Crystal  Space group  System  Functional  Remark  Result
bare θ-TaN(0001), ending in Ta  -  C atom (in CH2; bonded to 2 H, and to 3 Ta of the surface) of reacted SiMe3(NMe2) (split into C4H12NSi (on Ta), CH2 (on Ta) and H (on Ta)), coverage 1.12 per nm²  RPBE ΔSCF on r2SCAN+rVV10 geometries  not checked against measurements; the surface is metastable, as it has a lower form; other products may be lower  core-level C 1s binding-energy shift (relative to C bonded to 3 H and Si in gaseous SiMe3(NMe2), after adding the adsorbate-free surface's work function) -1.36 eV
α-In2Se3-like monolayer Ga2Se3  -  at -2% biaxial strain, in a form with sixfold metals and the middle anion off-centre, on the polar form's lattice  PBEsol  not checked against measurements; the gap closes away from the polar form, so it's sensitive to the k-mesh  total energy referenced to the polar state 87.14 meV per 5-atom cell
perovskite SrZrO3 with 2 Bi for Sr and 1 Sr vacancy in 8 formula units  -  lowest arrangement found, stress-free, space group Pm  r2SCAN+rVV10  not checked against measurements  fractional contribution of oxygen to the valence band edge 0.81; fractional contribution of bismuth to the valence band edge 0.17; Zr character of the CBM 0.67; Bi character of the CBM 0.13; O character of the CBM 0.13; Sr character of the CBM 0.07
orthorhombic Hf0.5Zr0.5O2 sandwiched between two TiN(111) electrodes  -  added N atom (bonded to 3 Ti at 2.13 to 2.17 Å and 2 Zr at 2.17 to 2.27 Å; 1.4 Å outside the electrode's outer plane that the polarization points towards) at interstitial N (1.4 Å outside the electrode's outer plane that the polarization points towards) in a stack  PBEsol ΔSCF on r2SCAN geometries  atoms' shifts narrowly missed their lab check; one small model of the interface; the stack's own moments are left out  Fermi-level-referenced N 1s binding energy (calibrated with one measured line) 397.20 eV; EB(N 1s) − mean EB(N 1s, defect-free electrode interior) -0.12 eV; initial-state contribution to the N 1s core-level shift relative to the mean line position inside the electrode without the defect -0.15 eV; N 1s final-state shift vs. the mean peak position in the electrode interior in the absence of the defect 0.03 eV
monoclinic ZrO2  P21/c, no. 14  Be_Zr, charge -1, spin 1/2, about C1 symmetry, nucleus: O with 3 Zr at 2.12 to 2.27 Å and 1 O at 2.19 Å, with the most spin  r2SCAN on HSE06 geometries  this charge is never the stable one; in a test radical the isotropic part was over 25% off the all-electron value  ¹⁷O Fermi contact term -73.3 MHz; anisotropic part b of the ¹⁷O hyperfine interaction (A∥ = a_iso + 2b) -95.9 MHz
wurtzite GaN  P63mc, no. 186  (Be_Ga–Fe_Ga) defect complex, charge -1, spin 5/2, about C1 symmetry, nucleus: Ga with 4 N at 1.94 to 1.96 Å, 3.21 Å from the atom with the most spin, mean of 2 alike  r2SCAN on HSE06 geometries  -  ⁶⁹Ga quadrupolar coupling constant CQ 2.55 MHz; local spin population from Voronoi analysis 0.009 electrons
the reaction CHCHCHCHCHCHO* → CHCHCCHCHCHO* + H* on Rh(100)  -  -  rev-vdW-DF2  -  carbon-hydrogen distance in the activated complex (bond being broken) 1.58 Å; magnitude of the imaginary vibrational wavenumber at the saddle point, slab kept rigid 774 cm^-1; net charge on the adsorbate at the saddle point (Bader partitioning) -0.86 e; zero-point energy contribution to the forward activation barrier -0.17 eV
amorphous GaZnO_x (Ga/Zn = 5/1)  -  O atom (of a hydroxyl; neighbours Ga at 1.84 Å (which has 4 O), Ga at 1.89 Å (5 O); H at 1.044 Å; 1.04 Å from the defect) at interstitial H (charge +1; as a hydroxyl; nearest metals Ga at 2.3 Å, Ga at 2.4 Å, Zn at 2.4 Å, Ga at 2.7 Å and Ga at 2.8 Å), 1 eV smearing, energy calibration from the experimental ZnO peak position  r2SCAN with half a core hole  such values missed their lab check; a learned potential made the glass  oxygen K-edge photoabsorption onset (defined by σ reaching 0.25 Mb) 534.61 eV; spectral centroid Ec of the oxygen K-edge absorption in the range 528 to 548 eV 540.83 eV; O K-edge NEXAFS peak position (1st of 2) 538.8 eV; O K-edge XAS peak position (peak 2 of 2) 542.5 eV
Co substituting for Ti at the (113) twin boundary in C54 TiSi2  -  one solute atom per 0.72 nm², with a the shortest axis and c the longest  RPBE  not checked against measurements; the fracture surfaces are metastable  Rice-Wang strengthening energy per solute atom (positive = strengthening, negative = embrittling), solute in its most stable site on either fracture surface -0.08 eV
a-In-Ga-Zn-O (In:Ga:Zn = 1:3:2) containing an O_i defect  -  at a site where it rests at charge 0 as a peroxide ion, with O bonded to Ga at 1.94 Å, Ga at 2.12 Å, and O bonded to Zn at 2.02 Å, Ga at 2.16 Å, Zn at 2.19 Å, Fermi level at the conduction band minimum, against ½O2  HSE06 (relaxed in HSE06)  a learned potential made the glass; not checked against measurements, and a related check on crystals missed; one site in one model; a lower form of another sort isn't counted  defect formation energy, q = -1 -0.55 eV
SiO2(101) (α-cristobalite, 4.9 single silanols/nm²)  -  band of the Si-O stretch of OH bonded to Si (mixed with the motion of the slab's own bonds; bend of OH bonded to Si; the lower in wavenumber of 2 such; one mode per cell) at the reacting site after the step O-HfI3* + H → O-HfI2* + HI (earlier: HfI4 binds at O-H and loses I as HI), computational cell 1.6 nm² in area  r2SCAN+rVV10  the product may have lower forms; less sure, as it couples to atoms that were held  contribution of the assigned motion to the band 61 %
a-InGaZnO4 obtained at a quenching rate of 3 K ps⁻¹  -  Zn atom (bonded to 4 O; 2.54 Å from the defect) at an O vacancy (charge +2; the missing O was bonded to 2 In and 2 Zn; nearest metals Zn at 2.1 Å, In at 2.2 Å, In at 2.3 Å, Zn at 2.5 Å and Ga at 2.7 Å)  r2SCAN  not checked against measurements; a learned potential made the glass; includes a lasting rearrangement of the glass; without the cell's charged background, about 0.2 eV higher per unit of positive charge; with the core hole its sign may differ  Zn 1s XPS binding energy shift (initial-state approximation) referenced to the mean of all Zn sites in the defect-free film 0.31 eV; initial-state Zn 1s core-level binding energy shift relative to the same atom in the defect-free structure 0.16 eV
heavily germanium-doped BAs (F-43m, 2.3×10²¹ dopant atoms/cm³ on 6.25% of the arsenic sites)  -  without spin-orbit coupling, periodic arrangement of neutral dopant atoms, undoped bulk r2SCAN cell dimensions  HSE06 on r2SCAN geometries  not checked against measurements  no. of itinerant holes per dopant atom 1; calculated undoped host band gap 1.825 eV
(CH3)2NNH2(ads) → CH3N(CH2)NH2(ads) + H(ads) on Ru(0001) at a NH precoverage of 9.8 nm⁻²  -  slab area 1.02 × 10⁻¹⁴ cm² per cell  rev-vdW-DF2  the layer rearranges into a higher form than its reference, and a lower one may exist  carbon-hydrogen distance in the activated complex (bond being broken) 1.46 Å; magnitude of the imaginary vibrational wavenumber at the saddle point, slab kept rigid 897 cm^-1; net charge on the adsorbate at the saddle point (Bader partitioning) -0.13 e; zero-point energy contribution to the forward activation barrier -0.15 eV
monoclinic HfO2  -  (Sr_Hf–W_Hf) defect complex, charge -2, spin 1, about C1 symmetry, nucleus: O with 2 Hf at 2.04 to 2.09 Å and 1 W at 2.08 Å, 2.08 Å from the atom with the most spin  HSE06  -  ¹⁷O Fermi contact term 2.67 MHz; anisotropic part b of the ¹⁷O hyperfine interaction (A∥ = a_iso + 2b) -2.47 MHz; ¹⁷O quadrupolar coupling constant CQ -3.00 MHz; EFG asymmetry (Vxx − Vyy)/Vzz 0.50; local spin population from Voronoi analysis 0.076 electrons; site-projected net spin of s character (PAW sphere) -0.001 electrons
substitutional N at a top-layer Sc site of the Sc-terminated ScSi(010) surface  -  axes c < a < b, N relaxes off the site  rev-vdW-DF2  this method missed its lab check on pure metals; metastable, as the impurity lies lower away from the site; reference state: run without spin, though it may be magnetic; reference state: metastable, as the impurity lies lower away from the site  segregation energy ΔE_seg referenced to a like site 4.8 Å beneath the surface (negative values favour this site) -1.42 eV